{"formula": "Ti2CoNaO6", "sg": "P4mm", "xc": "r²SCAN", "largest single-site spin moment (m_max) [μ_B]": 1.770}
{"formula": "Rb2O6BrCl", "sg": "Cm", "case": "lattice parameters set to Cs2O6BrCl values", "xc": "GGA-PBEsol", "electron effective mass m* [m_0]": 1.00}